With HSEsol, we obtain for CdSiAs2 (Pmc21) a formation energy per atom of -0.14 eV atom⁻¹. Experimentally, CdSiAs2 (I-42d) has a formation enthalpy of -74.5 kJ/mol, or -0.193 eV/atom.